WC (space group #187), nitrogen trapped by the carbon vacancy, N coordination: 6 W + 2 C by PBEsol on rescaled r²SCAN geometries (remark: not checked against measurements) → Eb of interstitial N to the vacancy (no ZPE, Eb > 0 for attraction) 7.60 eV, trapping energy of interstitial nitrogen at the vacancy (positive if trapping is favourable, including r2SCAN zero-point energy) 7.67 eV
TiC (space group Fm-3m), N trapped at a vacancy of Ti, N next to 5 Ti, host C displaced off the lattice sites by PBEsol on rescaled r²SCAN geometries (remark: not checked against measurements; the lowest interstitial has a host atom off its site, which may take a high barrier to reach; in the undisturbed crystal it would dissolve less, bind to vacancies much more strongly and perhaps move faster; the lone vacancy reconstructs, with host C displaced off the lattice sites) → Eb of interstitial N to the vacancy (no ZPE, Eb > 0 for attraction) 2.86 eV, trapping energy of interstitial nitrogen at the vacancy (positive if trapping is favourable, including r2SCAN zero-point energy) 2.86 eV